Calculated properties

When V2TaSe2S4 [P3m1, No. 156] is calculated with r2SCAN+rVV10, the electrons per atom (filled shells, Ta 5d) is 4.0, the electrons per atom (filled shells, V 3d) is 3.7, the band centre from the Fermi level (filled shells, V 3d) is -2.71 eV, the electrons per atom (filled shells, Se 4p) is 4.3, the band centre from the Fermi level (filled shells, Se 4p) is -3.07 eV and the electrons per atom (filled shells, S 3p) is 4.4.

We ran DFT (r2SCAN) on Zn4KAs3 [R-3m, No. 166] and found that its electrons per atom (filled shells, As 4p) is 4.7 and its band centre from the valence band top (filled shells, As 4p) is -2.92 eV.

When AgPt2V [P4/mmm, No. 123] is calculated with DFT (r2SCAN), the electrons per atom (filled shells, V 3d) is 3.8, the band centre from the Fermi level (filled shells, V 3d) is -2.19 eV, the electrons per atom (filled shells, Pt 5d) is 9.0, the band centre from the Fermi level (filled shells, Pt 5d) is -3.61 eV, the electrons per atom (filled shells, Ag 4d) is 9.8 and the band centre from the Fermi level (filled shells, Ag 4d) is -4.47 eV.

We ran DFT (r2SCAN) on MgYbF4 [C2/c, No. 15] and found that its electrons per atom (filled shells, Yb 5d) is 0.7, its band centre from the Fermi level (filled shells, Yb 5d) is -9.46 eV, its electrons per atom (filled shells, Yb 4f) is 13.8, its band centre from the Fermi level (filled shells, Yb 4f) is -0.07 eV, its electrons per atom (filled shells, F 2p) is 5.7 and its band centre from the Fermi level (filled shells, F 2p) is -9.01 eV.

We ran DFT (r2SCAN) on Al2ZnCr [P4/mmm, No. 123] and found that its electrons per atom (filled shells, Cr 3d) is 5.3, its band centre from the Fermi level (filled shells, Cr 3d) is -1.92 eV, its electrons per atom (filled shells, Zn 3d) is 9.9, its band centre from the Fermi level (filled shells, Zn 3d) is -7.84 eV, its electrons per atom (filled shells, Al 3p) is 2.6 and its band centre from the Fermi level (filled shells, Al 3p) is -3.99 eV.

We ran r2SCAN+rVV10 on C16H13BrO2 [P21] and found that its electrons per atom (filled shells, C 2p) is 2.8, its band centre from the valence band top (filled shells, C 2p) is -5.24 eV, its electrons per atom (filled shells, H 1s) is 0.7, its band centre from the valence band top (filled shells, H 1s) is -6.07 eV, its electrons per atom (filled shells, O 2p) is 4.4 and its band centre from the valence band top (filled shells, O 2p) is -4.19 eV.

When CuLi3S2 [Ibam, No. 72] is calculated with DFT (r2SCAN), the electrons per atom (filled shells, Cu 3d) is 9.7, the band centre from the valence band top (filled shells, Cu 3d) is -1.56 eV, the electrons per atom (filled shells, S 3p) is 5.3 and the band centre from the valence band top (filled shells, S 3p) is -2.74 eV.

We ran DFT (r2SCAN) on La2CoIn [P4/mmm] and found that its electrons per atom (filled shells, La 5d) is 2.3, its band centre from the Fermi level (filled shells, La 5d) is -1.74 eV, its electrons per atom (filled shells, La 4f) is 0.2, its band centre from the Fermi level (filled shells, La 4f) is -1.11 eV, its electrons per atom (filled shells, Co 3d) is 7.7 and its band centre from the Fermi level (filled shells, Co 3d) is -2.01 eV.

When Y5AlSi2 [I4/mcm] is calculated with DFT (r2SCAN), the electrons per atom (filled shells, Y 4d) is 2.0, the band centre from the Fermi level (filled shells, Y 4d) is -1.77 eV, the electrons per atom (filled shells, Al 3p) is 2.7, the band centre from the Fermi level (filled shells, Al 3p) is -1.45 eV, the electrons per atom (filled shells, Si 3p) is 3.1 and the band centre from the Fermi level (filled shells, Si 3p) is -2.43 eV.

When SnIn3Au8 [Cm, No. 8] is calculated with DFT (r2SCAN), the electrons per atom (filled shells, Au 5d) is 9.7, the band centre from the Fermi level (filled shells, Au 5d) is -4.62 eV, the electrons per atom (filled shells, In 5s) is 1.4, the band centre from the Fermi level (filled shells, In 5s) is -5.52 eV, the electrons per atom (filled shells, In 5p) is 2.1 and the band centre from the Fermi level (filled shells, In 5p) is -3.67 eV.

When BaCe2O4 [Pnma] is calculated with r2SCAN+U, the electrons per atom (filled shells, Ba 5p) is 5.8, the band centre from the valence band top (filled shells, Ba 5p) is -13.86 eV, the electrons per atom (filled shells, Ce 5d) is 1.2, the band centre from the valence band top (filled shells, Ce 5d) is -4.67 eV, the electrons per atom (filled shells, Ce 4f) is 1.2 and the band centre from the valence band top (filled shells, Ce 4f) is -0.59 eV.

We ran DFT (r2SCAN) on Ga2PtRhCa [P4/nmm, No. 129] and found that its electrons per atom (filled shells, Rh 4d) is 8.5, its band centre from the Fermi level (filled shells, Rh 4d) is -2.27 eV, its electrons per atom (filled shells, Pt 5d) is 9.1, its band centre from the Fermi level (filled shells, Pt 5d) is -3.67 eV, its electrons per atom (filled shells, Ga 4s) is 1.3 and its band centre from the Fermi level (filled shells, Ga 4s) is -6.77 eV.

We ran DFT (r2SCAN) on Rh6LaGeAs3 [P-6m2, No. 187] and found that its electrons per atom (filled shells, La 5d) is 2.2, its band centre from the Fermi level (filled shells, La 5d) is -3.48 eV, its electrons per atom (filled shells, La 4f) is 0.2, its band centre from the Fermi level (filled shells, La 4f) is -2.25 eV, its electrons per atom (filled shells, Rh 4d) is 8.3 and its band centre from the Fermi level (filled shells, Rh 4d) is -2.90 eV.

We ran DFT (r2SCAN) on Pt3Zn2Ga [P-3m1] and found that its electrons per atom (filled shells, Ga 4p) is 2.6 and its band centre from the Fermi level (filled shells, Ga 4p) is -4.93 eV.

We ran DFT (r2SCAN) on Pd2Ni2Ti2ZrAs4 [Pm, No. 6] and found that its electrons per atom (filled shells, Pd 4d) is 9.2, its band centre from the Fermi level (filled shells, Pd 4d) is -3.81 eV, its electrons per atom (filled shells, As 4s) is 1.6, its band centre from the Fermi level (filled shells, As 4s) is -12.19 eV, its electrons per atom (filled shells, As 4p) is 3.8 and its band centre from the Fermi level (filled shells, As 4p) is -4.31 eV.

We ran r2SCAN+U on RbCrAs2O7 [P-1] and found that its electrons per atom (filled shells, As 4p) is 1.2, its band centre from the valence band top (filled shells, As 4p) is -5.41 eV, its electrons per atom (filled shells, O 2p) is 5.0 and its band centre from the valence band top (filled shells, O 2p) is -3.09 eV.

We ran DFT (r2SCAN) on Al8YLa7O24 [Pm-3m, No. 221] and found that its electrons per atom (filled shells, La 5d) is 1.1, its band centre from the valence band top (filled shells, La 5d) is -2.72 eV, its electrons per atom (filled shells, La 4f) is 0.2, its band centre from the valence band top (filled shells, La 4f) is -1.69 eV, its electrons per atom (filled shells, Y 4d) is 1.1 and its band centre from the valence band top (filled shells, Y 4d) is -2.55 eV.

When AlZn5Y6 [Cmmm, No. 65] is calculated with DFT (r2SCAN), the electrons per atom (filled shells, Y 4d) is 2.4, the band centre from the Fermi level (filled shells, Y 4d) is -1.75 eV, the electrons per atom (filled shells, Zn 3d) is 9.9, the band centre from the Fermi level (filled shells, Zn 3d) is -7.19 eV, the electrons per atom (filled shells, Al 3p) is 2.7 and the band centre from the Fermi level (filled shells, Al 3p) is -1.80 eV.

When C12H15Cl2NO2S [Cc, No. 9] is calculated with r2SCAN+rVV10, the electrons per atom (filled shells, C 2p) is 2.9, the band centre from the valence band top (filled shells, C 2p) is -4.24 eV, the electrons per atom (filled shells, H 1s) is 0.7, the band centre from the valence band top (filled shells, H 1s) is -4.60 eV, the electrons per atom (filled shells, O 2p) is 4.8 and the band centre from the valence band top (filled shells, O 2p) is -3.21 eV.

When TcZrBa2O6 [Fm-3m, No. 225] is calculated with DFT (r2SCAN), the electrons per atom (filled shells, O 2p) is 5.0 and the band centre from the valence band top (filled shells, O 2p) is -3.59 eV.

We ran r2SCAN+rVV10 on C4H10N14O3 [P-1] and found that its electrons per atom (filled shells, C 2p) is 2.2, its band centre from the valence band top (filled shells, C 2p) is -5.94 eV, its electrons per atom (filled shells, H 1s) is 0.4, its band centre from the valence band top (filled shells, H 1s) is -7.34 eV, its electrons per atom (filled shells, O 2p) is 4.2 and its band centre from the valence band top (filled shells, O 2p) is -3.82 eV.

We ran r2SCAN+rVV10 on Cr4AlAgTe8 [F-43m, No. 216] and found that its electrons per atom (filled shells, Ag 4d) is 9.9, its band centre from the valence band top (filled shells, Ag 4d) is -4.42 eV, its electrons per atom (filled shells, Al 3p) is 1.8, its electrons per atom (filled shells, Cr 3d) is 4.8, its band centre from the valence band top (filled shells, Cr 3d) is -2.32 eV and its electrons per atom (filled shells, Te 5s) is 1.8.

When Ti8K2O17 [C2/m, No. 12] is calculated with DFT (r2SCAN), the electrons per atom (filled shells, K 3p) is 6.0, the band centre from the valence band top (filled shells, K 3p) is -11.01 eV, the electrons per atom (filled shells, Ti 3d) is 2.0, the band centre from the valence band top (filled shells, Ti 3d) is -2.89 eV, the electrons per atom (filled shells, O 2p) is 4.9 and the band centre from the valence band top (filled shells, O 2p) is -2.11 eV.

When IrRhNi2 [I-4m2, No. 119] is calculated with DFT (r2SCAN), the electrons per atom (filled shells, Ni 3d) is 8.8, the band centre from the Fermi level (filled shells, Ni 3d) is -2.06 eV, the electrons per atom (filled shells, Rh 4d) is 8.2, the band centre from the Fermi level (filled shells, Rh 4d) is -3.52 eV, the electrons per atom (filled shells, Ir 5d) is 7.9 and the band centre from the Fermi level (filled shells, Ir 5d) is -3.77 eV.